- CaPtAl2 [R3m]: DFT-PBEsol atomic volume 21.0 Å³ per atom
- ordered Cs0.5K0.5NaSe [P4mm]: MS0 atomic volume 31.8 Å³ per atom
- GeSi5 [I-4m2]: DFT-r2SCAN atomic volume 20.5 Å³ per atom
- AlPt5P [P4/mmm]: DFT-HSE06 atomic volume 14.8 Å³ per atom